formula & space group & system & theory & remark & result \\
\hline
Br1 H1 I1 Sc1 & No. 186 & - & r2SCAN+rVV10 & - & ΔH_f -1.5 eV atom⁻¹ \\
Cu1 Pd2 Sn4 & No. 166 & +1.8% shear, axes [0001] and [1-100] & HSEsol & - & density of states N(E) averaged over approximately E_F ± 0.2 eV 0.283 states/eV per atom; strain energy per atom 1.037 meV/atom; τ 0.884 GPa \\
Cu3 Fe2 & No. 139 & - & HSE06 & - & calculated band-gap energy 0.0 eV \\
TiSi3C4 & P-4m2 & at 4 GPa & PBEsol & without LO-TO splitting & maximum zone-center phonon frequency (no LO-TO splitting) 870 cm^-1 \\
Mg5SSeTe3 & R3m & +1.6% uniaxial strain along [0001] & PBEsol & - & V/N 30 A^3/atom \\
YN2 & C2/c & on the lattice of LaN2 & r2SCAN & - & density of states N(E) averaged over approximately E_F ± 0.2 eV 0.481 states/eV per atom; unscreened plasma energy averaged over polarisation directions 4.272 eV; bulk resistivity × MFP, directional mean 12.80 10⁻¹⁶ Ω m² \\
Ga6 Hf3 Ni2 Zr1 & No. 160 & - & SevenNet-0 (machine-learned potential) & - & V/N 16 A^3/atom \\
Au2 Cu9 Pd1 & No. 164 & - & r2SCAN & - & crystal density 11.60 g/cm³; average distance from each atom to its closest neighbor 2.610 Å; a 5.249 Å; unit cell dimension c 6.434 Å; average distance from the Pd site to its 12 nearest neighbors 2.615 Å \\
AlInGa2S4Se2 & P1 & - & PBEsol & doubtful: it relaxed to a cell whose proportions differ from the given one's by over 8% & average ε_∞ 6.723; isotropically averaged refractive index n(λ → ∞) 2.593 \\
Au1 Pd1 Ru1 V1 & No. 47 & - & PBEsol+DMFT & - & largest local d moment surviving at long times in the paramagnet 0.681 μB; maximum equal-time d-shell moment 2.025 μB; quasi-particle mass in units of the bare band mass 1.579 \\
B1 Cu1 Hg2 S4 & No. 82 & ε_[100] = +0.75%, uniaxial & r2SCAN & - & unit cell dimension c 10.15 Å; crystal density 6.509 g/cm³; average distance from each atom to its closest neighbor 2.147 Å; shortest S nearest-neighbour distance 1.943 Å; maximum first-shell S–neighbour separation r_max 1.944 Å; mean transverse normal strain -0.298 % \\
Ag2 Au1 Pt1 & No. 99 & - & EAM (force field) & - & Voigt–Reuss–Hill shear modulus 36.04 GPa; aggregate Young's modulus Y (VRH) 98.92 GPa; C11 211.7 GPa; C12 91.03 GPa; C13 111.5 GPa; C33 136.0 GPa \\
B2 S3 & No. 36 & - & r2SCAN & - & lowest zone-center optical phonon frequency (negative if imaginary) 161.5 cm^-1; average ε_∞ 6.694; isotropically averaged refractive index n(λ → ∞) 2.587 \\
RbSnInF6 & P1 & - & HSE06 & - & calculated E_g (direct) 5.234 eV \\
Cu3 Rh2 & No. 166 & - & optB88-vdW & - & density of states N(E) averaged over approximately E_F ± 0.2 eV 1.215 states/eV per atom; spin polarization ratio near the Fermi energy -41.03 %; largest atomic spin magnetic moment 0.730 μB \\
As4 Ge2 K3 Rb1 & No. 8 & ε_[100] = -2%, uniaxial & GLLB-SC & - & calculated E_g (direct) 2.183 eV \\
Pd2Te2SeS & Pm & - & HSE06 & - & density of states N(E) averaged over approximately E_F ± 0.2 eV 0.290 states/eV per atom \\
TaNb2Si2C5 & P3m1 & - & SevenNet-0 (machine-learned potential) & - & V/N 13 A^3/atom \\
Ni2 Sc1 Zn1 & No. 71 & - & PBEsol & doubtful: the average over energy may be far from the value at the Fermi level itself, and can even change the other way & density of states N(E) averaged over approximately E_F ± 0.4 eV 0.659 states/eV per atom \\
Cd1 Hg1 Mg1 S3 & No. 115 & - & r2SCAN & - & V/N 25 A^3/atom \\
Ge5C3 & R3m & - & r2SCAN & - & lowest zone-center optical phonon frequency (negative if imaginary) 53.00 cm^-1 \\
Al1 Cu1 Ni1 Zr1 & No. 216 & - & PBEsol & - & lowest zone-center optical phonon frequency (negative if imaginary) 121.2 cm^-1; electron-phonon coupling parameter 0.417; electronic MFP λ_e (T = 300 K) 4.922 nm \\
Au1 Ba2 In3 & No. 8 & - & PBEsol & - & electron-phonon coupling parameter 0.820; electronic MFP λ_e (T = 300 K) 2.361 nm \\
Ba1 O3 Si1 & No. 221 & fixed SrSiO3 cell & r2SCAN & - & lowest zone-center optical phonon frequency (negative if imaginary) 308.7 cm^-1 \\